In experiments on UPdIn (P-62m), the saturation moment per atom is 0.05 μB (Fe2P type, polycrystal, 4.2 K, spontaneous moment). Within GGA-PBEsol, UPdIn (space group P-62m) is found to have a total magnetic moment per atom of 0.77 Bohr magnetons per atom.
The (001) surface plane of FeCoNi (space group No. 62) (3.7 Å thin film) was studied in GGA-PBEsol, where its total magnetic moment per atom equals 1.89 Bohr magnetons per atom.
Within HSE06 hybrid DFT, the (010) surface plane of FePt3Ni4 (space group No. 71) (5.6 Å thin film) is found to have a total magnetic moment per atom of 1.04 Bohr magnetons per atom.
The (110) surface plane of VMnCoSi (space group No. 216) (4.0 Å thin film) was studied in optPBE-vdW (remark: doubtful), where its total magnetic moment per atom equals 0.15 Bohr magnetons per atom.
The (10-10) surface plane of Ti3IrCo2 (space group No. 164) (7.3 Å thin film) was studied in GGA-PBEsol, where its total magnetic moment per atom equals 0.00 Bohr magnetons per atom.
Within PBEsol+SOC, the (110) surface of HfIrCoIn (space group F-43m) (6.7 Å film) (remark: doubtful: the cells may be in different spin or electronic states, so their differences needn't come from the stated change) is found to have a total magnetic moment per atom of 0.02 Bohr magnetons per atom.
The (100) surface plane of RaMnSbF (space group No. 129) (6.7 Å thin film) was studied in HSE03 (remark: not the ground state), where its total magnetic moment per atom equals 1.08 Bohr magnetons per atom.
Fe2CuGa3 (space group No. 123) was studied in GGA-PBEsol, where its total magnetic moment per atom equals 0.14 Bohr magnetons per atom.
Within DFT-LDA, a (11-20)-cut slab of IrCu3Al6 (roughly 8 Å in thickness, outermost Al sites occupied by Ti) is found to have a total magnetic moment per atom of 0.00 Bohr magnetons per atom.
Within HSE12s, a (100) film of Co3Si (about 8 Å thick, with Fe for the outermost Co) (remark: doubtful: the cells may differ in a second way, such as a distortion that only some of them made, so their differences needn't come from the stated change) is found to have a total magnetic moment per atom of 1.84 Bohr magnetons per atom.
Fe6Ge2P (space group No. 189) was studied in HSE06 hybrid DFT, where its total magnetic moment per atom equals 1.65 Bohr magnetons per atom.
Within HISS, the (001) surface plane of MnSbSe2Br (space group No. 62) (12.7 Å thin film) (remark: not the ground state) is found to have a total magnetic moment per atom of 1.00 Bohr magnetons per atom.
Fe5Si (space group No. 10) was studied in v2-sregTM, where its total magnetic moment per atom equals 1.38 Bohr magnetons per atom.
Within BEEF-vdW, the (100) surface plane of ScCo4Sb2 (space group No. 136) (7.3 Å thin film) is found to have a total magnetic moment per atom of 0.90 Bohr magnetons per atom.
A 2D sheet of TiCl3 (space group No. 15) (1-layer-thick film) was studied in r²SCAN+D3(BJ), where its total magnetic moment per atom equals 0.25 Bohr magnetons per atom.
Within r²SCAN+SOC, FrCrSe2 (space group R-3m) is found to have a total magnetic moment per atom of 0.75 Bohr magnetons per atom.
A (001)-cut slab of Rh (roughly 9 Å in thickness, outermost Rh sites occupied by Ni) was studied in GGA-PBEsol, where its total magnetic moment per atom equals 0.41 Bohr magnetons per atom.
Within r2SCAN meta-GGA, Mn2CoCuZn4 (space group No. 47) is found to have a total magnetic moment per atom of 1.01 Bohr magnetons per atom.
In experiments on Co (Fm-3m), the saturation moment per atom is 1.75 μB (fcc, 0 K). beta-Co was studied in DFT-LDA, where its total magnetic moment per atom equals 1.59 Bohr magnetons per atom.
Within r2SCAN meta-GGA, a (110)-cut slab of BaVS3 (roughly 11 Å in thickness, outermost S sites occupied by Se) is found to have a total magnetic moment per atom of 0.07 Bohr magnetons per atom.
The (100) surface plane of BaFeSi3 (space group No. 107) (10.6 Å thin film) was studied in HSE06 hybrid DFT, where its total magnetic moment per atom equals 0.45 Bohr magnetons per atom.
A (010)-cut slab of RuIrCo3 (slab thickness of about 7 Å, indexed in the ordered cell, Co atoms nearest the surface replaced with Rh) was studied in DFT-LDA, where its total magnetic moment per atom equals 0.17 Bohr magnetons per atom.
Experimentally, MnNi3 (Pm-3m) has a saturation moment per atom of 1.1 μB (Cu3Au type, 0 K, ordered state). L12 MnNi3 was studied in DFT-LDA, where its total magnetic moment per atom equals 1.06 Bohr magnetons per atom.
Within DFT-LDA, Sc3Ti3FeBiSb (space group P-6) is found to have a total magnetic moment per atom of 0.00 Bohr magnetons per atom.